Calculated properties

r²SCAN predicts that Lu-doped wurtzite AlN with Lu on 33.3% of cation sites ((0001) film at -2% biaxial strain, one quasi-random Al32Lu16N48 cell, uniform polarization reversal through the layered hexagonal structure) (remark: the same calculation in r2SCAN+rVV10 missed its lab check; real films switch at far lower fields) has an ideal coercive field from the steepest point of the switching energy profile, forward of 37.8 MV/cm and a backward-switching intrinsic Ec, from the steepest gradient of the energy–polarization path of 38.2 MV/cm.
ωB97M-V//ωB97X-D3(BJ) gives SeHI⁺ → SeI⁺ + H (gas phase) (remark: not checked against measurements) a dissociation energy (T = 0 K) of 2.83 eV.
r²SCAN+rVV10 predicts that the W_S–V_S complex with the vacancy across the layer in free-standing monolayer 2H-WS2 (remark: such values missed their lab check) has a trap level Et − Ev (0/-1) of 1.80 eV, a trap depth Ec − Et (0/-1) of 0.17 eV and a (0/-1) transition level referenced to vacuum of -4.15 eV.
HSE06 ΔSCF on r²SCAN+rVV10 geometries predicts that an O atom (in C5H7O2; bonded to C, and to 2 Zr of the surface) of reacted acetylacetone (enol) (split into C5H7O2 (on Zr) and H (on O)) on ZrO2(-111) (monoclinic, hydroxylated, bridging OH at 4.5 nm⁻²) (coverage 0.75 per nm²) (remark: not checked against measurements; other products may be lower) has an O 1s CLS w.r.t. the C-bound O site of gas-phase H(acac) of -0.77 eV.